First-principles data

crystal, theory, overall single-axis fraction of the VBM spin texture (r2SCAN) [%], r²SCAN spin-splitting energy ΔE at the CBM [meV], r²SCAN linear spin-splitting constant α_CBM [eV Å], Rashba contribution to the spin texture at the conduction band edge (r2SCAN) [%], valley splitting at the valence band maximum (r2SCAN) [meV]
chalcopyrite silver aluminium selenide, r2SCAN with spin-orbit coupling, 50, 0.000, 0.03, 0.00, 0.000